{"compound": "Ti3S4Te2", "space_group": "P-3m1", "method": "r²SCAN+rVV10", "bulk modulus [GPa]": 36}
{"compound": "A15 Mo3Ga", "space_group": "Pm-3n", "method": "PET-OMAD-S (machine-learned potential)", "bulk modulus [GPa]": 231}
{"compound": "Zn2HfO4", "space_group": "Imma", "method": "PET-MAD-S 1.6 (machine-learned potential)", "bulk modulus [GPa]": 159}
{"compound": "tetragonal Zr4PdAg", "space_group": "P4/mmm", "method": "PET-OMat-S (machine-learned potential)", "bulk modulus [GPa]": 104}
{"compound": "orthorhombic Cr3WSi8", "space_group": "C222", "method": "HSE", "bulk modulus [GPa]": 229}
{"compound": "In2Ga2AlAs5", "space_group": "R3m", "method": "PET-MAD-S 1.6 (machine-learned potential)", "bulk modulus [GPa]": 60}
{"compound": "monoclinic SrMg2Zn2", "space_group": "C2/m", "method": "MACE-MPA-0 (machine-learned potential)", "bulk modulus [GPa]": 31}
{"compound": "tetragonal La2YCd", "space_group": "P4/mmm", "method": "HSE", "bulk modulus [GPa]": 36}